Calculated properties

single Ti_N substitution 2.1 Å below the (100) surface of TiN, Ti shifts off the site during geometry optimization
functional: BEEF-vdW on rescaled rev-vdW-DF2 geometries
remark: the same calculation in rev-vdW-DF2 missed its lab check on pure metals; metastable, as a structure with a displaced host atom lies over 1 eV lower; reference state: run without spin, though it may be magnetic
energy change on moving the impurity to this site from an equivalent site 4.3 Å below the surface: 0.34 eV

single cobalt atom substituted into the ruthenium lattice 0.7 Å beneath the (10-10) face
functional: RPBE on rescaled rev-vdW-DF2 geometries
remark: the same calculation in rev-vdW-DF2 missed its lab check on pure metals; its moment differs between functionals, so its structure may too; reference state: its moment differs between functionals, so its structure may too; reference state: a lower magnetic state may have been missed
energy change on moving the impurity to this site from an equivalent site 4.6 Å below the surface: -0.21 eV

ZnO (P63mc), Mn on Zn's site at the inversion domain boundary of the type IDB* on (10-10), charge 0
functional: r2SCAN
remark: not checked against measurements
segregation energy at the site closest to the fault plane (negative = bound): -0.014 eV

ZnS (F-43m), Al on Zn's site at the intrinsic stacking fault on (111), charge +1
functional: HSE06 on r2SCAN geometries
remark: not checked against measurements
dopant segregation energy at the site closest to the fault plane, taken from the side of the polar fault with the lower dopant energy, negative values meaning segregation is favored: 0.005 eV
minimum segregation energy over sites near the planar fault, for the side of the polar fault on which the defect has the lower energy, negative if bound to the fault: -0.012 eV

gold (Au) (Fm-3m), He interstitial at the (111) intrinsic stacking fault
functional: RPBE on rescaled r2SCAN geometries (VASP)
remark: not checked against measurements
ΔE_seg, most favourable site in the fault, negative values favouring segregation: -0.161 eV

silver (Ag) (Fm-3m), Ir substituting for Ag at the (111) coherent twin boundary
functional: r2SCAN (VASP)
remark: not checked against measurements
segregation energy at the site closest to the fault plane (negative = bound): 0.029 eV
minimum segregation energy among sites near the fault, negative if attractive: 0.019 eV

Al3Sc (Pm-3m), Ru on Sc's site at the coherent twin boundary on (111), a mirror twin
functional: RPBE on rescaled r2SCAN geometries (VASP)
remark: not checked against measurements; the reference site may not be converged; a lower structure may be missing
segregation energy at the site closest to the fault plane (negative = bound): -0.033 eV
minimum segregation energy among sites near the fault, negative if attractive: -0.231 eV

zirconium nitride (ZrN) (Fm-3m), Mo dopant at an Zr lattice site, cation-plane coherent TB on (111),
functional: RPBE on r2SCAN geometries
remark: not checked against measurements; the reference site may not be converged
segregation energy at the site closest to the fault plane (negative = bound): 0.239 eV
minimum segregation energy among sites near the fault, negative if attractive: 0.041 eV